r2SCAN+rVV10 gives LiBeBN2 (Pmma) a formation energy of -1.15 eV per atom. r2SCAN+rVV10 gives BaBeF4 (I41/amd) a formation energy of -3.89 eV per atom. r2SCAN+rVV10 predicts that RbPdPS4 (I4/mcm) has a formation energy of -0.73 eV per atom. HSE predicts that orthorhombic Cs1 Cu2 I3 (Cmcm) has a formation energy of -0.83 eV per atom.